DFT results

crystal  theory  remark  thermochemical threshold energy at 0 K [eV]
gas-phase dissociative electron attachment e⁻ + Hf(NMe2)(OH) → Hf(NMe2) + OH⁻  PBE0-D3(BJ)//ωB97X-D3(BJ)  not checked against measurements  3.90